DFT results

| Crystal | Space group | System | measured | Theory | Remark | Result |
|---|---|---|---|---|---|---|
| PtCu2Al2 | - | (001)-cut slab, ~13 Å thick ({110} of the parent tetragonal lattice), outermost Cu replaced by Ni | - | AM05 | - | calculated VBM–CBM gap 0.00 eV |
| MoFe3 | P63/mmc | (0001) face, film thickness 4.0 Å | - | PBEsol | - | electron work function 4.99 eV |
| Nb2CS2 | - | P on the S site in a sheet, dopant: P, 25% | - | rSCAN | doubtful | electron work function 6.13 eV |
| NiFe | P-6m2 | - | Fe0.5Ni0.5 (alloy, Fm-3m): ordered moment = 2.54 μB (single crystal, for Fe, 300 K, disordered, neutron scattering) | RPBE | - | electronic density of states near the Fermi level (within about 0.2 eV) 0.789 states/eV per atom; average Fermi velocity 3.586 10⁵ m/s; near-E_F spin polarization -55.17 %; maximum spin magnetic moment on a single atom 2.510 μ_B |
| ordered Zr0.5Ti0.5Si2 | F222 | (110) face, film thickness 6.4 Å | - | PBE | - | electron work function 3.98 eV |
| W3SiGe5 | Fmm2 | (010) surface, 21.2 Å film | - | r2SCAN | doubtful: it includes the strain energy of another functional's geometry | surface energy 1.81 J m⁻² |
| CoNiAl2 | P21 | (100) face, film thickness 13.7 Å | - | r2SCAN+rVV10 | - | electronic density of states near the Fermi level (within about 0.2 eV) 0.603 states/eV per atom |
| ordered ZnSe0.5S0.5 | Pmn21 | - | - | PBEsol | - | formation enthalpy -0.74 eV per atom |
| pyrite-type SiP2 | Pa-3 | (001) surface, 11.4 Å film | - | optB86b-vdW | - | electronic density of states near the Fermi level (within about 0.2 eV) 0.092 states/eV per atom |
| GdScSi2 | Amm2 | (010) face, film thickness 12.5 Å | - | PBE | - | magnetization M 1.89 Bohr magnetons per atom |
| ordered Ta0.25Nb0.75 | Fm-3m | - | - | PBEsol | - | mass per unit volume 10.89 g/cm^3; average distance from each atom to its closest neighbor 2.834 Å; unit cell dimension a 6.546 Å; average nearest-neighbor distance around Ta (CN = 8) 2.834 Å; average nearest-neighbor distance around Nb (CN = 8) 2.834 Å |
| RbCd4As3 | P4/mmm | - | - | HSE03 | - | calculated VBM–CBM gap 0.44 eV |
| Al | - | (110) film, about 7 Å thick, with In for the outermost Al | - | PW91 | - | electron work function 3.93 eV |
| Sn2SiGeO8 | Immm | - | - | PBEsol | - | average electronic part of the relative permittivity 4.342 |
| zinc-blende GaN | F-43m | neutral N interstitial, 32-atom cell | - | AM05 | - | net magnetic moment of the simulation cell (spin only) 1 μ_B; maximum spin magnetic moment on a single atom 0.345 μ_B |
| VPt2Se6 | C2/m | - | - | PBE+D3(BJ) | - | cell volume per atom 20.0 A^3/atom |